Simulation summary

[r²SCAN+rVV10 with HSE06 band edges] ordered MoSe₁.₅S₀.₅ (P3m1), S on the Mo site, at (0, 0, 0), Wyckoff 1a (remark: further charges may be stable): N_unpaired (q = 0) = 0.00, N_unpaired (q = -1) = 1
[r²SCAN+rVV10 with HSE06 band edges] Ag₂SnSe₃ (Imm2), Cr on the Sn site: N_unpaired (q = 0) = 2
[r²SCAN with HSE06 band edges] K₂TeO₃ (P3̄), O interstitial (remark: further charges may be stable): N_unpaired (q = 0) = 0.00, N_unpaired (q = -1) = 1, N_unpaired (q = -2) = 0.00
[r²SCAN with HSE06 band edges] 3R-AgRhO₂, O interstitial: N_unpaired (q = 0) = 0.00, N_unpaired (q = -1) = 1
[r²SCAN+rVV10 with HSE06 band edges] C14H14Cl2N4Zn (P21), Cl vacancy, site 2a at 0.08 0.18 0.37: N_unpaired (q = +1) = 0.00, N_unpaired (q = 0) = 1, N_unpaired (q = -1) = 0.00
[r²SCAN with HSE06 band edges] Li2SrGeS4 (I-42m), Li vacancy (remark: further charges may be stable): N_unpaired (q = +1) = 0.00, N_unpaired (q = 0) = 1, N_unpaired (q = -1) = 0.00
[r²SCAN with HSE06 band edges] Ruddlesden–Popper Sr₃Ti₂O₇, missing Ti atom (remark: further charges may be stable): N_unpaired (q = +2) = 0.00, N_unpaired (q = +1) = 1, N_unpaired (q = 0) = 0.00, N_unpaired (q = -4) = 0.00
[r²SCAN with HSE06 band edges] LiTaO₃ (Pnma), missing Li atom (remark: further charges may be stable): N_unpaired (q = +1) = 0.00, N_unpaired (q = 0) = 1, N_unpaired (q = -1) = 0.00
[r²SCAN with HSE06 band edges] Y₃ONS₂ (C2/m), S on the O site: N_unpaired (q = +1) = 1, N_unpaired (q = 0) = 0.00
[r²SCAN with HSE06 band edges] gudmundite (FeSbS), F on the S site (remark: further charges may be stable): N_unpaired (q = +1) = 0.00, N_unpaired (q = 0) = 1, N_unpaired (q = -1) = 2
[r²SCAN with HSE06 band edges] SrCuInS3 (P21/m), La on Sr's site (remark: further charges may be stable): N_unpaired (q = +1) = 0.00, N_unpaired (q = 0) = 1
[r²SCAN with HSE06 band edges] In₂MoO₆ (P4₂/mnm), missing O atom, Wyckoff position 4f (0.28, 0.28, 0) (remark: further charges may be stable): N_unpaired (q = +2) = 0.00, N_unpaired (q = +1) = 1
[r²SCAN+rVV10 with HSE06 band edges] orthorhombic GeS (Pnma), Al on the Ge site: N_unpaired (q = +1) = 0.00, N_unpaired (q = 0) = 1, N_unpaired (q = -1) = 0.00
[r²SCAN with HSE06 band edges] InAl₂P₃ (Cc), P interstitial (remark: further charges may be stable): N_unpaired (q = +3) = 0.00, N_unpaired (q = +1) = 0.00, N_unpaired (q = 0) = 1, N_unpaired (q = -1) = 0.00
[r²SCAN with HSE06 band edges] Mg₂ZnSeS₂ (Cmc2₁), missing Mg atom: N_unpaired (q = +2) = 0.00, N_unpaired (q = -1) = 1, N_unpaired (q = -2) = 0.00
[r²SCAN+rVV10 with HSE06 band edges] Ge4Se3S (P-1), Ga on Ge's site, site 2i at 0.24 0.87 0.38: N_unpaired (q = +1) = 0.00, N_unpaired (q = 0) = 1, N_unpaired (q = -1) = 0.00